Simulation summary

r2SCAN shifted to the HSE06 gap gives KTl2ZnF5 (space group Immm) a refractive index at long wavelengths of 1.77, an electronic permittivity of 3.14, a refractive index at 589 nm of 1.81, a birefringence at long wavelengths of 0.047, a birefringence at 589 nm of 0.060 and a Abbe number of 25.

r2SCAN shifted to the HSE06 gap gives Ca2GaGeN (space group P21/m) a refractive index at long wavelengths of 3.28, an electronic permittivity of 10.8, a refractive index at 589 nm of 3.50, a birefringence at long wavelengths of 0.655, a birefringence at 589 nm of 1.001 and an onset of direct absorption at 1 per μm of 1.64 eV.

r2SCAN+U shifted to the HSE06 gap gives Li4MgNi3O8 (space group P2/c) a refractive index at long wavelengths of 2.45, an electronic permittivity of 5.98, a refractive index at 589 nm of 2.88, a birefringence at long wavelengths of 0.217, a birefringence at 589 nm of 0.318 and an onset of direct absorption at 1 per μm of 2.18 eV.

r2SCAN shifted to the HSE06 gap predicts that half-Heusler ZrIrSb has a refractive index at long wavelengths of 3.70, an electronic permittivity of 13.7, a refractive index at 589 nm of 4.28, an onset of direct absorption at 1 per μm of 2.47 eV, a calculated onset above band gap of 0.39 eV and an onset of direct absorption at 10 per μm of 2.91 eV.

r2SCAN+U shifted to the HSE06 gap predicts that FrNiTiOF5 (space group Imma) has a refractive index at long wavelengths of 1.71, an electronic permittivity of 2.92, a refractive index at 589 nm of 1.74, a birefringence at long wavelengths of 0.241, a birefringence at 589 nm of 0.287 and a Abbe number of 27.

r2SCAN+rVV10 shifted to the HSE06 gap gives KPb2InCl6 (space group R3) a refractive index at long wavelengths of 1.99, an electronic permittivity of 3.98, a refractive index at 589 nm of 2.08, a birefringence at long wavelengths of 0.006, a birefringence at 589 nm of 0.009 and a Abbe number of 16.

r2SCAN shifted to the HSE06 gap predicts that Na3Mn2TaS6 (space group C2/m) has a refractive index at long wavelengths of 2.69, an electronic permittivity of 7.24, a refractive index at 589 nm of 3.15, a birefringence at long wavelengths of 0.419, a birefringence at 589 nm of 0.553 and an onset of direct absorption at 1 per μm of 1.65 eV.

r2SCAN shifted to the HSE06 gap gives RbMn5S8 (space group P1) a refractive index at long wavelengths of 3.21, an electronic permittivity of 10.3, a refractive index at 589 nm of 3.21, a birefringence at long wavelengths of 0.258, a birefringence at 589 nm of 0.714 and an onset of direct absorption at 1 per μm of 1.16 eV.